DFT results

Within MACE-MPA-0 (machine-learned potential), a neutral Pt antisite on the In site in intermetallic ZrPtPdIn (F-43m) (relative to the pure elements, supercell of 32 atoms) is found to have a formation energy E_f of 0.01 eV.
Within r²SCAN, a neutral Al-site vacancy (site 5 of 5) in Al5NAs4 (Cm) (calculated in a cell of 50 atoms) is found to have a calculated largest spacing between adjacent energy levels near the Fermi level of 1.073 eV and a calculated E_LUMO − E_HOMO of 0.000 eV.
A (101)-oriented surface of intermetallic Ti4VFe5 (P4/mmm) (film thickness 11.4 Å) was studied in PBEsol, where its work function φ equals 3.87 eV.
Within rev-vdW-DF2, a Pb atom occupying a Mg lattice site (site 1 of 2) in intermetallic Mg2La (P63/mmc) (1/24 substitution) (remark: doubtful: it includes the strain energy of another functional's geometry) is found to have a substitution energy of -0.90 eV.
A neutral Pd antisite on the vanadium site (site 2 of 7) in intermetallic V13Pd3 (Amm2) (32-atom cell, Pd-rich growth conditions) was studied in r²SCAN, where its formation energy E_f equals -0.62 eV.
Within r2SCAN+D3(BJ)-ATM, a Rb atom occupying a Sr lattice site in strontium titanium vanadium oxide (SrTiVO5) (C2/c) (1/4 substitution) is found to have a total magnetization of the cell of 3 μB.
PbSi3C2Ge2 (Fmm2) was studied in HSE06, where its calculated band gap equals 0.00 eV.
Within HSE06, MnTa2F12 (P-1) is found to have a magnetization M of 0.33 μ_B/atom.
Within PBEsol, the (010) surface of Mg2PdAu6 (C2/m) (3.9 Å film) is found to have a work function φ of 4.70 eV.
Within r²SCAN, a B atom occupying a Si lattice site in SnHfSi2O7 (C2) (16.7% B doping) is found to have a calculated largest spacing between adjacent energy levels near the Fermi level of 2.031 eV and a calculated E_LUMO − E_HOMO of 0.804 eV.
Be substituting for Cu in Sr2CuO3 (Immm) (1 in 5) was studied in HSE06 (remark: doubtful: the cell isn't fully relaxed), where its DOS within ~0.4 eV of E_F equals 0.007 states/eV per atom.
A (010) surface slab of beryllium zinc telluride (BeZnTe2) (~8 Å slab cut parallel to {11-20} of the hexagonal parent structure, with S occupying the outermost Te sites) was studied in HISS, where its calculated direct gap E_g,dir equals 3.753 eV.
Within HSE06+D3(BJ), a neutral Ga-site vacancy (site 1 of 4) in In4Ga4SSe7 (P1) (calculated in a cell of 32 atoms) is found to have a calculated largest spacing between adjacent energy levels near the Fermi level of 1.152 eV and a calculated E_LUMO − E_HOMO of 0.000 eV.
An Al atom occupying a Co lattice site (next to 9 Co and 3 Ni) in intermetallic Co3Ni2Cu2 (R3m) (16.7% Al doping) was studied in r2SCAN+rVV10, where its DOS within ~0.4 eV of E_F equals 0.776 states/eV per atom, its spin polarization near the Fermi level equals -60.71 %, its total magnetization of the cell equals 11.34 μB and its highest spin moment of any atom equals 1.982 μB.
A (110)-oriented surface of half-Heusler ZrRuSb (film thickness 11.1 Å) was studied in HSE06 (remark: doubtful: it includes the strain energy of another functional's geometry), where its surface energy per unit area equals 1.41 J m-2.
LiS (Fmmm) was studied in DD-r2SCANH, where its calculated band gap equals 3.37 eV.